Simulation summary

## elementary step H<sub>2</sub>O* + Cl* ⟶ HCl* + OH* on Cl-precovered Ru(0001) at 5.9 Cl per nm², lateral cell area: 1.02 nm²
RPBE//rev-vdW-DF2 results
remark: the clean surface's value is doubtful
transition-state energy relative to that on the clean surface, both referenced to the gas phase: 0.25 eV